* solid C2H8Br2Si2 (SMILES Br[SiH2]CC[SiH2]Br), molecular solid, SG Pbca, 4 f.u./cell: rev-vdW-DF2 (remark: this method missed its lab check on differences between like compounds; melting and decomposition are ignored; this functional's sublimation energies depend on the pseudopotentials) log10(p_vap/Pa) at -25 °C -1.3, log10(p_vap/Pa) at 25 °C 1.6, log10(p_vap/Pa) at 75 °C 3.6, T_sub at a vapor pressure of 1 Torr 310 K
* solid Al2(C12H18N2O2)(Me)4 (C12H18N2O2 has SMILES CC([O-])=CC(C)=NCCN=C(C)C=C(C)[O-]), molecular crystal, space group P-1, 1 formula unit per primitive cell: rev-vdW-DF2 (remark: this method missed its lab check on differences between like compounds; melting and decomposition are ignored; this method overstates metal-organics' vapor pressures, on average over tenfold; a very soft mode may overstate the entropy and pressure; this functional's sublimation energies depend on the pseudopotentials) log10(p_vap/Pa) at 25 °C -7.4, log10(p_vap/Pa) at 125 °C -0.5, log10(p_vap/Pa) at 175 °C 1.8, log10(p_vap/Pa) at 225 °C 3.6, T_sub at a vapor pressure of 1 Torr 456 K